With DFT-PBEsol, we obtain for fcc copper bicrystal with a Σ5 (210) symmetric tilt boundary, common axis [001] (remark: the same calculation in r2SCAN missed its lab check) an interfacial energy of the grain boundary of 1.052 J m⁻².